Within HSE06 ΔSCF on r2SCAN geometries, the nearest metal to an H on metal at an O vacancy holding one H (charge +1) in amorphous mixed oxide of indium, gallium and zinc in the atomic proportions 4:1:1 (remark: not checked against measurements; a learned potential made the glass) is found to have a scatter (1σ) of the core-level Ga 2p binding-energy shift (over 6 sites where that is Ga) of 0.22 eV.